DFT results

ordered Ag$_3$In$_{0.5}$Al$_{0.5}$ (P4/mmm); r²SCAN; formation energy 0.0 eV per atom
Ag$_3$ScCa$_2$ (P4/mmm); r²SCAN; formation energy -0.3 eV per atom
Cu3Ta8S24 (Pm); r²SCAN; formation energy -0.9 eV per atom
WMn$_2$MgO$_6$ (P2$_1$/c); r²SCAN+U; formation energy -2.3 eV per atom
SnZnMg$_5$ (P4/mmm); r²SCAN; formation energy -0.1 eV per atom
Ni$_2$BiTe$_3$ (R$\bar{3}$m); r²SCAN+rVV10; formation energy -0.2 eV per atom
Pd$_6$LaTe$_2$ (I4mm); r²SCAN; formation energy -0.5 eV per atom
HfCs$_2$S$_3$ (Cmcm); r²SCAN+rVV10; formation energy -1.8 eV per atom